Computed values

- Y$_6$Cu$_5$ [Immm, No. 71]: r2SCAN meta-GGA 4d-projected electron count per Y site in the occupied bands 2.2, normalized first moment of the occupied Y 4d projected density of states about E$_F$ -1.83 eV, 3d-projected electron count per Cu site in the occupied bands 9.7, normalized first moment of the occupied Cu 3d projected density of states about E$_F$ -3.24 eV
- Na2SrUBr8 [P2/m]: r2SCAN+U m$_e$* (4° from [101]) 6.6 m₀, m$_e$* (7° from [10$\bar{1}$]) 34 m₀, electron effective mass along [010] 36 m₀
- SmRhSi3 [I4mm]: r2SCAN meta-GGA real relative permittivity (n² − k²) at 633 nm 0.15, ε$_2$ at 633 nm 24
- K$_2$MoH$_7$ [C2/c, No. 15]: HSE06 hybrid DFT calculated minimum direct band gap 3.29 eV